Q: What does r2SCAN+rVV10 give for a bromine dopant on a tellurium site in trigonal HgZn3Se3Te (P3m1, #156) (1 out of 4)?
A: The ΔE_sub is -0.5 eV.

Q: What does MACE-MPA-0 (machine-learned potential) give for a cadmium dopant on a niobium site in rock-salt niobium carbide (1 out of 16)?
A: The ΔE_sub is 4.3 eV.

Task: estimate the r2SCAN result for Li substituting for Ni (next to 2 Co, 2 Mn, 6 Ni and 2 Pd) in MnCoPd3Ni3 (P4mm) (1 in 12) (remark: doubtful).
Answer: ΔE_sub 0.0 eV

Task: estimate the PET-MAD-S 1.6 (machine-learned potential) result for a selenium dopant on a sulfur site (site 2 of 2) in tetragonal Sc4CS3 (I4/mmm, #139) (1 out of 12).
Answer: ΔE_sub 0.9 eV

Q: What does rMS-RPBEl give for La substituting for Ba in Ba2AuGa3Al4 (P-4m2) (1 in 8) (remark: doubtful: it includes the strain energy of another functional's geometry)?
A: The ΔE_sub is -0.8 eV.

Q: What does r2SCAN give for a zinc dopant on a tin site (site 2 of 3) in orthorhombic La4GaSn3 (Pmm2, #25) (1 out of 12)?
A: The ΔE_sub is 1.6 eV.

Q: What does r2SCAN give for an indium dopant on a gold site (site 1 of 2) in triclinic AuCuSn2 (P-1, #2) (1 out of 6)?
A: The ΔE_sub is 0.8 eV.

Q: What does r2SCAN+rVV10 give for a phosphorus dopant on a sulfur site (site 2 of 3) in monoclinic V2Pt2S3Se5 (Cm, #8) (1 out of 6) (remark: doubtful: it includes the strain energy of another functional's geometry)?
A: The ΔE_sub is 1.1 eV.

Task: estimate the PBEsol result for a selenium dopant on a phosphorus site in monoclinic YPt3P (Pm, #6) (1 out of 6).
Answer: ΔE_sub 1.9 eV

Task: estimate the HSE06 result for a palladium dopant on a nickel site (site 2 of 4) in triclinic RhCo5Ni4 (P1, #1) (1 out of 12) (remark: doubtful: the cell isn't fully relaxed).
Answer: ΔE_sub -0.2 eV

Task: estimate the r2SCAN result for Ti substituting for Zr in ZrPd5As (P4/mmm) (1 in 4).
Answer: ΔE_sub 0.8 eV

Task: estimate the HSE06 result for a bismuth dopant on an antimony site (site 3 of 5) in trigonal Ga4Al2AsSb5 (P3m1, #156) (1 out of 20) (remark: doubtful: it includes the strain energy of another functional's geometry).
Answer: ΔE_sub 0.6 eV

Q: What does MACE-MPA-0 (machine-learned potential) give for a selenium dopant on an oxygen site (site 1 of 3) in monoclinic HfAsO4F (C2/m, #12) (1 out of 16)?
A: The ΔE_sub is 3.2 eV.

Q: What does r2SCAN give for a lithium dopant on a copper site in orthorhombic Rh4CuAl3 (Pmmm, #47) (1 out of 4)?
A: The ΔE_sub is -0.6 eV.

Task: estimate the HSE06 result for a zirconium dopant on a lanthanum site in orthorhombic LaBiTe (Pnma, #62) (1 out of 8) (remark: doubtful: it includes the strain energy of another functional's geometry).
Answer: ΔE_sub 3.2 eV

Task: estimate the rev-vdW-DF2 result for an indium dopant on a magnesium site in rhombohedral MgSn2 (R32, #155) (1 out of 8) (remark: doubtful: it includes the strain energy of another functional's geometry).
Answer: ΔE_sub 0.1 eV

Task: estimate the r2SCAN result for a nickel dopant on a cobalt site in rhombohedral LaCo (R-3m, #166) (1 out of 14).
Answer: ΔE_sub -0.6 eV

Task: estimate the r2SCAN+SOC result for a lanthanum dopant on a calcium site in monoclinic CaRuZn (C2/m, #12) (1 out of 12) (remark: doubtful: it includes the strain energy of another functional's geometry).
Answer: ΔE_sub -0.2 eV

Task: estimate the PET-OMat-S (machine-learned potential) result for a hafnium dopant on a tin site in trigonal TiSnSe4 (P-3m1, #164) (1 out of 8) (remark: doubtful: it includes the strain energy of another functional's geometry).
Answer: ΔE_sub -2.6 eV

Task: estimate the HSE06 result for a zirconium dopant on a tantalum site (site 1 of 3) in monoclinic Hf3Ta4NbC8 (P2/m, #10) (1 out of 8) (remark: doubtful: it includes the strain energy of another functional's geometry).
Answer: ΔE_sub -0.4 eV

Q: What does r2SCAN+D3(BJ) give for S substituting for C in Al4CO4 (Cmc21) (1 in 4)?
A: The ΔE_sub is 3.2 eV.

Q: What does PET-OMat-S (machine-learned potential) give for a gold dopant on a copper site in a sheet of Cu2CrS4 (1 out of 8)?
A: The ΔE_sub is 0.9 eV.

Q: What does MACE-MPA-0 (machine-learned potential) give for Fe substituting for Pt (next to 8 Co and 4 Pt) in Co4Pt5 (I4/mmm) (1 in 15)?
A: The ΔE_sub is -0.4 eV.

Task: estimate the HSE06 result for a strontium dopant on a barium site (7-fold site) in monoclinic Ba2SnBi2 (Cc, #9) (1 out of 12).
Answer: ΔE_sub 0.3 eV

Task: estimate the HSE06 result for Al substituting for In (next to 2 Sb and 2 Te) in AgIn3Sb2Te2 (P-4m2) (1 in 12).
Answer: ΔE_sub -0.1 eV

Task: estimate the PET-OMat-S (machine-learned potential) result for an iridium dopant on a platinum site in tetragonal CoPtCu2 (P4mm, #99) (1 out of 8).
Answer: ΔE_sub 0.5 eV

Task: estimate the PBEsol result for a gallium dopant on a silicon site (site 2 of 2) in triclinic Pt10GeSi4 (P-1, #2) (1 out of 8).
Answer: ΔE_sub 0.5 eV

Q: What does HSE06 give for a tantalum dopant on a zirconium site (next to 1 B and 5 N) in tetragonal Zr5BN4 (I4/m, #87) (1 out of 15)?
A: The ΔE_sub is 1.5 eV.

Q: What does rev-vdW-DF2 give for a thallium dopant on an indium site in wolframite indium niobate (1 out of 4) (remark: doubtful: it includes the strain energy of another functional's geometry)?
A: The ΔE_sub is 2.6 eV.

Task: estimate the HSE06 result for a tin dopant on a carbon site in trigonal Si4CGe3 (P3m1, #156) (1 out of 4).
Answer: ΔE_sub -2.7 eV

Q: What does HSE06 give for a chlorine dopant on a sulfur site (site 5 of 8) in trigonal CdHg2Zn5S8 (P3m1, #156) (1 out of 24) (remark: doubtful: it includes the strain energy of another functional's geometry)?
A: The ΔE_sub is 1.1 eV.

Task: estimate the LDA result for a manganese dopant on a vanadium site in tetragonal Ta5VSn2 (P-4m2, #115) (1 out of 4) (remark: doubtful: it includes the strain energy of another functional's geometry).
Answer: ΔE_sub 0.5 eV